Simulation summary

We ran SevenNet-0 (machine-learned potential) on hexagonal Al-Sn compound AlSn (P-6m2, hexagonal) and found that its heat of formation is 0.2 eV per atom.